Task: estimate the r2SCAN+U result for ScZrV2O6 [P1].
Answer: per-axis rms displacement of Sc atoms from equilibrium at 298 K 0.065 Å, per-axis rms displacement of Zr atoms from equilibrium at 298 K 0.062 Å, per-axis rms displacement of V atoms from equilibrium at 298 K 0.061 Å and per-axis rms displacement of O atoms from equilibrium at 298 K 0.072 Å

Task: estimate the r2SCAN result for ZnGa2SeS3 [P1] (600 K).
Answer: lattice component of thermal conductivity (κl) 5.6 W/(m K), κ_lat without phonon-isotope scattering 5.6 W/(m K), κph with boundary scattering for 100 nm grains 3.2 W/(m K), lattice thermal diffusivity αL 3.0 mm²/s, CV/V 1.85 MJ/(m³ K) and Cv-weighted anharmonic phonon linewidth as % of frequency 2.4

Task: estimate the HSE06 with spin–orbit coupling result for holes in C10H24BrN2NaO5 [C2] (remark: The holes are so heavy that they may hop rather than move in bands, which the calculation assumes).
Answer: peak thermoelectric power factor per relaxation time at 300 K 1.6 ×10¹⁰ W/(m K² s), peak thermoelectric power factor per relaxation time at 600 K 1.1 ×10¹⁰ W/(m K² s) and peak thermoelectric power factor per relaxation time at 900 K 0.82 ×10¹⁰ W/(m K² s)

Q: What does r2SCAN give for perovskite CaTcO3?
A: The shortest Tc–O bond length is 2.00 Å and the shortest Ca–O bond length is 2.31 Å.

Q: What does HSE06 with spin–orbit coupling give for holes in YCl3 (yttrium trichloride) [C2/m]?
A: The Seebeck coefficient (1e+18 cm⁻³ doping, 600 K) is 703 μV K⁻¹, the Seebeck coefficient (1e+19 cm⁻³ doping, 600 K) is 505 μV K⁻¹, the Seebeck coefficient (1e+20 cm⁻³ doping, 600 K) is 310 μV K⁻¹ and the Seebeck coefficient (1e+21 cm⁻³ doping, 600 K) is 133 μV K⁻¹.

Task: estimate the r2SCAN+U and HSE06 result for VO2 (vanadium(IV) oxide) [C2/m].
Answer: highest infrared-active longitudinal optical mode frequency 923 cm-1

Q: What does r2SCAN+U+rVV10 and HSE06 give for CsNiI3 [P63/mmc]?
A: The high-frequency relative permittivity is 4.17, the ionic dielectric constant ε_ion is 3.74, the refr. index is 2.04, the Δn is 0.101, the below-gap reflectance is 0.117 and the electronic contribution to the polarizability is 22.7 Å³ per formula unit.

Task: estimate the HSE06 with spin–orbit coupling result for conduction electrons in ordered SrSe0.2S0.8 [C2/m].
Answer: Seebeck coefficient (1e+18 cm⁻³ doping, 600 K) -583 μV K⁻¹, Seebeck coefficient (1e+19 cm⁻³ doping, 600 K) -385 μV K⁻¹, Seebeck coefficient (1e+20 cm⁻³ doping, 600 K) -196 μV K⁻¹ and Seebeck coefficient (1e+21 cm⁻³ doping, 600 K) -57 μV K⁻¹

Q: What does r2SCAN with spin–orbit coupling give for holes in Y(NH3)(BH4)3 (yttrium borohydride monoammoniate) [Cmc21]?
A: The Seebeck coefficient (1e+18 cm⁻³ doping, 300 K) is 662 μV K⁻¹, the Seebeck coefficient (1e+19 cm⁻³ doping, 300 K) is 464 μV K⁻¹, the Seebeck coefficient (1e+20 cm⁻³ doping, 300 K) is 269 μV K⁻¹ and the Seebeck coefficient (1e+21 cm⁻³ doping, 300 K) is 106 μV K⁻¹.

Task: estimate the r2SCAN result for ordered In0.75Al0.25N [Cm].
Answer: percentage change in lattice constant a for a volume change of 1% 0.32, Δb/b (%) per 1% ΔV/V 0.36 and percentage change in lattice constant c for a volume change of 1% 0.33

Q: What does HSE06 with spin–orbit coupling give for electrons in BaYS2F [P4/mmm]?
A: The peak thermoelectric power factor per relaxation time at 300 K is 3.7 ×10¹⁰ W/(m K² s), the peak thermoelectric power factor per relaxation time at 600 K is 12 ×10¹⁰ W/(m K² s) and the peak thermoelectric power factor per relaxation time at 900 K is 24 ×10¹⁰ W/(m K² s).

Task: estimate the r2SCAN result for AgBiF5 [C2/c].
Answer: magnitude of the Ag spin magnetic moment with spin-orbit coupling 0.44 μB